Crystal & Space group & Theory & Maximum polar LO phonon wavenumber [1/cm] \\
\hline
MnGa2TeO8 & Cmmm & r²SCAN+U and HSE06 & 825 \\
barium manganese fluoride & Cmc21, orthorhombic & PBEsol+U & 459 \\